| compound | space group | functional | result |
|---|---|---|---|
| MoReS4 | P-6m2 | LDA | density of states within about 0.2 eV of the Fermi energy 0.613 states/eV per atom; largest atomic spin magnetic moment 0.002 Bohr magnetons |
| CoNbS4 | P-6m2 | r2SCAN | density of states within about 0.2 eV of the Fermi energy 0.720 states/eV per atom |